Calculated properties

We ran r2SCANh on TaRhSr2O6 (No. 87) and found that its volume per atom is 12.4 Å3/atom.
We ran r2SCAN+rVV10 on SnPd6Y2 (No. 164) and found that its ρ is 9.33 g/cm3, its energy relative to competing phases is 85 meV atom⁻¹, its atomisation energy per atom is 5.09 eV per atom and its density of states at the Fermi level is 0.42 per eV per atom.
When Ba3InN (C2/m) is calculated with r²SCAN, the E_form is -0.60 eV per atom.
We ran BEEF-vdW, on RPBE's structures on the (10-10) surface of D019 Fe3Sn (P63/mmc) and found that its adsorption energy ΔE_H calculated with the BEEF-vdW functional is -0.38 eV, its adsorption energy ΔE_O calculated with the BEEF-vdW functional is -0.32 eV and its BEEF-vdW adsorption energy difference (H minus O) is -0.06 eV.
When the (111) surface of NaTl-type LiZn (Fd-3m) is calculated with RPBE, the RPBE molecular adsorption energy of N2 is -0.15 eV.
We ran rev-vdW-DF2 on WS5 (Cmcm) and found that its sliding barrier ΔE_slide is 4.02 meV/Å² and its interlayer sliding barrier (at the harder gap if there are two) is 4.02 meV/Å².
We ran r²SCAN on the (-111) surface of Ga7BiAg8Se8S8 (No. 1) and found that its surface energy is 0.36 J/m².
We ran r²SCAN on the (103) surface of ordered chalcopyrite SnZnP2 and found that its surface energy is 0.91 J/m².
When BaGaH5 (Pmn21) is calculated with r²SCAN, the volume per atom is 14.0 Å3/atom.
When Hf4RuCu (P4/mmm) is calculated with r²SCAN, the bulk modulus is 141 GPa.
We ran GW (G₀W₀@r2SCAN) on GeSe2 (Fdd2) (start: r²SCAN) and found that its calculated energy band gap is 2.92 eV. As measured, GeSe2 (amorphous) has an optical gap of 2.1 eV (298 K).
We ran r2SCAN+rVV10 on BeSiSb2 (No. 115) and found that its net magnetization is 0.00 Bohr magnetons per atom.